First-principles data

r2SCAN+U shifted to the HSE06 gap predicts that MgNiP2O7 [P-1] has a refractive index n (λ → ∞) of 1.66, an electronic dielectric constant of 2.76, a n(589 nm) of 1.68, a birefringence in the long-wavelength limit of 0.028, a 589 nm birefringence of 0.029 and an Abbe no. of 68.